Computed values

ThRh3Au2 (Cmmm) | r²SCAN | total magnetic moment per atom: 0.00 Bohr magnetons per atom